Compound  Space group  Case  Theory  Remark  Result
ζ-Nb<sub>2</sub>O<sub>5</sub>  -  Mo atom occupying a Nb lattice site, in the growth environment that most promotes this defect  r2SCAN with HSE06 band edges  further charges may be stable  defect formation energy at mid-gap -0.48 eV
C<sub>3</sub>Cr<sub>2</sub>N<sub>6</sub>  No. 167  -  r2SCAN shifted to the HSE06 gap  -  Abbe number (ν<sub>d</sub>) 8.3
Cu<sub>2</sub>HgIn<sub>2</sub>S<sub>5</sub>  No. 8  -  DFT-r2SCAN  -  principal EFG component V<sub>zz</sub> at the Hg site -15.7 ×10²¹ V/m²; EFG asymmetry parameter η at the Hg site 0.62; magnitude of C<sub>Q</sub>(Hg) 147 MHz; highest-frequency Hg NQR line 77.9 MHz
half-Heusler IrSbTi  No. 216  electrons  HSE06 + spin-orbit coupling  -  S at carrier concentration 1e+18 cm⁻³ and T = 300 K -634 μV K⁻¹; S at carrier concentration 1e+19 cm⁻³ and T = 300 K -437 μV K⁻¹; S at carrier concentration 1e+20 cm⁻³ and T = 300 K -254 μV K⁻¹; S at carrier concentration 1e+21 cm⁻³ and T = 300 K -106 μV K⁻¹
germanium-arsenic-antimony-tellurium glass (31 at.% Ge, 8 at.% As, 23 at.% Sb and 38 at.% Te)  -  -  r2SCAN with HSE06's shift  a learned potential made the glass; this method failed a lab check: Tauc gap, between like materials  computed Tauc gap 0.380 eV
B<sub>2</sub>O<sub>4</sub>Sr  No. 60  at 300 kelvin  DFT-r2SCAN  -  phonon thermal conductivity (κ<sub>ph</sub>) 5.8 W m-1 K-1; monoisotopic lattice thermal conductivity 6.1 W m-1 K-1; lattice thermal conductivity at a crystallite size of 100 nm 5.0 W m-1 K-1; lattice thermal diffusivity 2.8 mm²/s; mode-heat-capacity-weighted average anharmonic linewidth as a percentage of frequency 2.4
F6 Fr1 Po1  R-3m  -  DFT-r2SCAN  -  E above hull 0.0 meV atom⁻¹; theoretical density 5.34 g/cm3; ΔE<sub>f</sub> with SOC -2.231 eV per atom
GaIr<sub>2</sub>Ni<sub>5</sub>Si<sub>2</sub>  No. 127  -  DFT-r2SCAN  -  EFG asymmetry parameter η at the Si site 0.21
C<sub>17</sub>H<sub>16</sub>ClN<sub>3</sub>O<sub>2</sub>  No. 2  -  r2SCAN+rVV10 shifted to the HSE06 gap  -  Abbe number (ν<sub>d</sub>) 4.9
Ca2In on Ga2AsP(110)  -  -  r2SCAN with HSE06 band edges  this method failed its lab check  Schottky barrier to the conduction band 1.12 eV; Schottky barrier to the valence band 0.69 eV
MnRu<sub>2</sub>V  No. 123  -  r2SCAN + spin-orbit coupling  -  MAE per unit volume -0.39 MJ/m³; magnetocrystalline anisotropy (MCA) -0.13 meV per magnetic atom
CsS<sub>2</sub>U  No. 166  -  r2SCAN+rVV10  -  magnetization 0.29 T; spin polarization at E<sub>F</sub> 98 %
Mn<sub>2</sub>Rh<sub>9</sub>Ru  No. 123  -  r2SCAN + spin-orbit coupling  -  local orbital moment on Mn for spin quantisation along the c axis 0.021 μB; μ<sub>orb</sub> of Mn (spins ∥ a) 0.027 μB
ordered LaBiTe<sub>0.5</sub>Se<sub>0.5</sub>  No. 99  -  r2SCAN+rVV10  -  principal EFG component V<sub>zz</sub> at the Bi site -96.1 ×10²¹ V/m²; EFG asymmetry parameter η at the Bi site 0.01; magnitude of C<sub>Q</sub>(Bi) 980 MHz; highest-frequency Bi NQR line 163 MHz; principal EFG component V<sub>zz</sub> at the Te site -6.38 ×10²¹ V/m²; EFG asymmetry parameter η at the Te site 0.00
Sc2Ni3IrGe4  P-4m2  -  DFT-r2SCAN  -  principal EFG component V<sub>zz</sub> at the Ir site -4.41 ×10²¹ V/m²; EFG asymmetry parameter η at the Ir site 0.00
CaIn<sub>2</sub>P<sub>2</sub>  No. 194  electrons  HSE06 + spin-orbit coupling  -  highest power factor normalised by the relaxation time at 300 K 19 ×10¹⁰ W/(m K² s); highest power factor normalised by the relaxation time at 600 K 56 ×10¹⁰ W/(m K² s); highest power factor normalised by the relaxation time at 900 K 95 ×10¹⁰ W/(m K² s)